DFT results

InGaS₃ (R32), under biaxial strain of +0.8% in the (0001) plane; SevenNet-l3i5 (machine-learned potential); energy relative to the unstrained cell: 1.304 meV/atom; mean in-plane stress, positive in tension: 1.230 GPa
CrTi₂HfN₄ (Pmmm), under biaxial strain of +2% in the (001) plane; MACE-MPA-0 (machine-learned potential); energy relative to the unstrained cell: 9.005 meV/atom; mean in-plane stress, positive in tension: 7.117 GPa
SnMgGe₂N₄ (Cm), under biaxial strain of +2.4% in the (001) plane; PET-MAD-S 1.6+D3(BJ) (machine-learned potential); energy relative to the unstrained cell: 9.883 meV/atom; mean in-plane stress, positive in tension: 4.896 GPa
ZrV4N5 (Immm), +1.2% uniaxial strain along [100]; r²SCAN (remark: doubtful); energy relative to the unstrained cell: 1.628 meV/atom
Ba₂SrCaTi₄O₁₂ (I4/mmm), under biaxial strain of -2% in the (110) plane; rigid-ion Morse (force field); energy relative to the unstrained cell: 11.25 meV/atom; mean in-plane stress, positive in tension: -7.569 GPa
TaPt₃S₆Se₂ (P2/m), under biaxial strain of -1% in the (100) plane; PBE+D3(BJ); energy relative to the unstrained cell: 1.800 meV/atom; mean in-plane stress, positive in tension: -1.394 GPa
Ba₂AgSb (Fm3̄m), +3.38% [110]/[001] shear strain; GGA-PBE; energy relative to the unstrained cell: 2.078 meV/atom; shear stress: 0.537 GPa
Cd₂HgS₂Se (P3m1), +1.6% (0001) biaxial strain, out-of-plane dimension fixed; GGA-PBE; energy relative to the unstrained cell: 4.451 meV/atom; mean in-plane stress, positive in tension: 1.712 GPa
Ti₂TaW₃ (P3m1), under biaxial strain of -0.8% in the (0001) plane; EAM (force field); energy relative to the unstrained cell: 2.567 meV/atom; mean in-plane stress, positive in tension: -3.061 GPa
CdHg₂SeTe₂ (P3m1), +1.8% [11̄00]/[112̄0] shear strain; GGA-PBE; energy relative to the unstrained cell: 0.415 meV/atom; shear stress: 0.242 GPa
Hf3Zr2O10 (I4/mmm), +3% biaxial strain in the (001) plane, other dimensions held; GGA-PBEsol; energy relative to the unstrained cell: 37.31 meV/atom; mean in-plane stress, positive in tension: 18.01 GPa
W3MoO12 (P4), -2% biaxial strain in the (001) plane; GGA-PBEsol; energy relative to the unstrained cell: 6.150 meV/atom; mean in-plane stress, positive in tension: -3.502 GPa
Co₂Ni₃Si₁₀ (Immm), -1.5% uniaxial strain parallel to [100]; r²SCAN; energy relative to the unstrained cell: 2.099 meV/atom; uniaxial stress, positive in tension: -3.568 GPa
AgBiCrMoO₈ (I4̄), -3% (110) biaxial strain, out-of-plane dimension fixed; GGA-PBE; energy relative to the unstrained cell: 15.43 meV/atom; mean in-plane stress, positive in tension: -6.341 GPa
BaSrHf₂O₆ (Fm3̄m), +1.6% (110) biaxial strain, out-of-plane dimension fixed; MACE-MPA-0 (machine-learned potential); energy relative to the unstrained cell: 8.641 meV/atom; mean in-plane stress, positive in tension: 5.713 GPa
α-quartz SiO2 (P3121), -2% biaxial strain in the (0001) plane; non-SCC DFTB (tight binding); energy relative to the unstrained cell: 2.460 meV/atom; mean in-plane stress, positive in tension: -1.671 GPa